{"compound": "Au4Ag2ZnCd intermetallic", "space_group": "I4/mmm, no. 139", "system": "+1% [110] uniaxial strain", "method": "DFT-PBEsol", "remark": "without LO-TO splitting", "highest-frequency Γ mode without LO–TO splitting [cm⁻¹]": 166}
{"compound": "Rh3NiGa2 intermetallic", "space_group": "P-3m1, no. 164", "system": "[0001], [11-20] shear strain component = +2.25%", "method": "DFT-PBEsol", "remark": "without LO-TO splitting", "highest-frequency Γ mode without LO–TO splitting [cm⁻¹]": 248}
{"compound": "RhCo5 intermetallic", "space_group": "P4/mmm, no. 123", "method": "DFT-PBEsol", "remark": "without LO-TO splitting", "highest-frequency Γ mode without LO–TO splitting [cm⁻¹]": 269}
{"compound": "chromium diarsenide", "space_group": "C2/m, no. 12", "system": "+1.5% [001] uniaxial strain", "method": "DFT-r2SCAN", "remark": "without LO-TO splitting", "highest-frequency Γ mode without LO–TO splitting [cm⁻¹]": 357}